1. Ge2NiPdSi2 in R-3m, No. 166, lattice parameters set to CoNiGe2Si2 values: DFT-PBEsol lowest optical phonon at the zone centre (negative if imaginary) 59.37 cm⁻¹